Computed values

- c-Si, interstitial Nb atom, charge +1, spin 1, about C3v symmetry, nucleus: Si with 4 Si at 2.33 to 2.36 Å, 4.82 Å from the atom with the most spin, mean of 3 alike: HSE (remark: sensitive to the k-mesh; the isotropic part lacks core polarization) smallest-magnitude principal value of the ²⁹Si hyperfine tensor -14.3 MHz, middle principal silicon-29 HFC value by magnitude -14.5 MHz, largest-magnitude principal component of A(²⁹Si) -20.0 MHz